Computed values

r2SCAN on r2SCAN+rVV10 geometries run on hydroxylated monoclinic ZrO2(-111), with 4.5 bridging OH per nm², O atom (in C5HF6O2; bonded to C, and to Zr of the surface; one of 2 alike) of reacted hexafluoroacetylacetone (enol) (split into C5HF6O2 (on Zr) and H (on O)), coverage 0.75 per nm² (remark: other products may be lower) finished: Bader charge on O in the ground state = -1.20 e, range of initial-state O 1s core-level shifts among like atoms (max − min) = 0.15 eV
HSE06 ΔSCF on r2SCAN geometries run on amorphous oxide with a metal composition of In:Ga:Zn = 2:1:2, O atom (neighbours Ga at 1.85 Å (which has 4 O), Ga at 1.93 Å (5 O), In at 2.23 Å (5 O); 2.57 Å from the defect) at an O vacancy (charge 0; the missing O was bonded to 1 In, 1 Ga and 1 Zn; nearest metals Zn at 1.7 Å, In at 1.8 Å, Ga at 2.4 Å, Zn at 2.9 Å and In at 3.2 Å) (remark: not checked against measurements; a learned potential made the glass) finished: ΔBE(O 1s) relative to the O mean in the defect-free film = 0.06 eV
PBEsol ΔSCF on r2SCAN+rVV10 geometries run on bare Mo(110), surface Mo atom (bonded to 10 Mo, and to 2 C of the adsorbate; 0.1 Å above the adsorbate-free surface's top heavy atom) beside intact adsorbed aniline, coverage 0.89 per nm² (remark: its lab check passed, but had no case like this) finished: Mo 3d5/2 core-level binding energy relative to EF (calibrated against one experimental peak) = 227.79 eV, Mo 3d5/2 CLS relative to the substrate component = -0.10 eV
DFT (PBEsol) run on Gd,Si-codoped t-HfO₂ (P42/nmc) with 12.5% Gd and 6.25% Si on the cation sublattice and 3.12% of O sites vacant for charge compensation, stress-free, Hf₂₆Gd₄Si₂O₆₂ SQS supercell, one configuration (remark: the same calculation in r2SCAN+rVV10 missed its lab check; the tetragonal cell is distorted, and is tetragonal only on average) finished: average clamped static dielectric constant = 26.2, smallest eigenvalue of the static εr tensor at zero strain change = 22.1, intermediate principal clamped static permittivity ε^S = 27.4, largest principal static dielectric constant at fixed strain = 29.2
ωB97M-V//ωB97X-D3(BJ) run on gaseous Fe(C4H6)⁺, cation of: (butadiene)iron finished: ground state multiplicity M = 4
PBEsol ΔSCF on r2SCAN+rVV10 geometries run on bare (110) face of RuAl, surface Al atom (bonded to 6 Ru and 3 Al, and to C and Mo of the adsorbate; level with the adsorbate-free surface's top heavy atom; one of 2 alike) beside intact adsorbed Mo(CO)6, surface coverage 1.00 nm⁻² (remark: its lab check passed, but had no case like this; at best metastable, as a reacted form is lower) finished: Al 2p3/2 CLS relative to the substrate component = 0.51 eV
r2SCAN+rVV10 run on O-deficient, Cd-doped monoclinic ZrO₂ (P21/c), 9.38% of cation sites holding Cd and 4.69% of O sites empty for charge neutrality, stress-free, Zr₂₉Cd₃O₆₁ SQS supercell, one configuration finished: density = 5.821 g/cm3, effective frequency of the polar lattice vibrations = 331 cm⁻¹
r2SCAN on HSE06 geometries run on monoclinic HfO2 [P21/c], interstitial Fe, charge +1, spin 3/2, about Ci symmetry, nucleus: O with 1 Fe at 2.01 Å and 3 Hf at 2.09 to 2.18 Å, 2.01 Å from the atom with the most spin, mean of 2 alike (remark: the sign means little, as η is near 1) finished: e²qQ/h for ¹⁷O = -1.42 MHz